First-principles data

Cd5S2SeTe2 (space group R3m, no. 160) by PET-OMat-S (machine-learned potential) -> bulk modulus B 42 GPa
Zn2BeMnO4 (space group I-42m, no. 121) by PBE0 -> bulk modulus B 156 GPa
CdHg2Zn2Te5 (space group Imm2) by DFT-PBEsol -> bulk modulus B 45 GPa
W2Zr2S7Se (space group P3m1) by GFN1-xTB (tight binding) (remark: doubtful: it relaxed to a cell whose proportions differ from the given one's by over 8%) -> bulk modulus B 57 GPa
TaCuCo4 (space group F-43m) by PET-OMat-S (machine-learned potential) -> bulk modulus B 191 GPa
Mg2CdI6 (space group C2/m) by PET-OMat-S+D3(BJ) (machine-learned potential) -> bulk modulus B 17 GPa
TiWAl (space group Cmcm) by PET-OMat-S (machine-learned potential) -> bulk modulus B 164 GPa
CdPdTi6 (space group Pm-3, no. 200) by PET-MAD-S 1.6 (machine-learned potential) -> bulk modulus B 114 GPa